Q: What does PET-OMat-S (machine-learned potential) give for orthorhombic Zr2CSi (Pmmn) (remark: without LO-TO splitting)?
A: The highest optical phonon frequency at Γ is 555 cm⁻¹.